We ran PET-OMAD-S (machine-learned potential) on CaAlSiH (space group #156) (-3% biaxial strain in the (0001) plane) and found that its elastic strain energy is 16.51 meV/atom and its average in-plane normal stress (+ tensile, − compressive) is -5.358 GPa.